r2SCAN+rVV10 and r2SCAN gives orthorhombic ScAlTe3 (Ama2) a mean energy of the longitudinal polar phonons of 30 meV.
r2SCAN + spin-orbit coupling gives orthorhombic SbAsS3 (Pnma) a 900 K intrinsic carrier concentration of 2.5e+16 cm⁻³.
r²SCAN gives Y2Zr8O19 (P-4m2) a shortest Y–O distance of 2.08 angstrom and a shortest Zr–O distance of 2.10 angstrom.
r2SCAN+rVV10 predicts that Ge3As2Te6 (R3m) (remark: may be too low, without LO-TO splitting) has an upper limit of the phonon spectrum of 203 cm⁻¹.
r²SCAN predicts that hexagonal Pr3WO6(BO3) (P63) (at 300 K) has a percentage ratio of third-order to harmonic forces under classical thermal sampling of 14, a four-phonon scattering as a percentage of all scattering of heat-carrying phonons of 9 and a Wigner coherence term as a percentage of total κL of 16.
r²SCAN predicts that aurostibite (AuSb2) has a root-mean-square displacement of Au along one axis at 298 K of 0.097 angstrom and a root-mean-square displacement of Sb along one axis at 298 K of 0.100 angstrom.
HSE06 + spin-orbit coupling predicts that orthorhombic Lu3BC3 (Cmcm) has a 300 K intrinsic carrier concentration of 4.5e+20 cm⁻³, a 600 K intrinsic carrier concentration of 4.6e+20 cm⁻³ and a 900 K intrinsic carrier concentration of 5e+20 cm⁻³.
r2SCAN + spin-orbit coupling predicts that electron carriers in monoclinic LuBiO4 (C2/c) (remark: The undoped crystal's own electrons and holes change the coefficient by 10 μV/K or more up to 10¹⁸ per cm³ at 900 K, and the second set's often at heavier doping and lower temperature too. Those values hang on the gap, and on giving electrons and holes the same relaxation time. r2SCAN usually makes a gap too narrow. HSE06 gives these bands a gap of 2.07 eV) has a Seebeck coefficient S at room temperature and doping concentration 1e+18 cm⁻³ of -343 uV/K, a Seebeck coefficient S at room temperature and doping concentration 1e+19 cm⁻³ of -160 uV/K and a Seebeck coefficient S at room temperature and doping concentration 1e+20 cm⁻³ of -47 uV/K.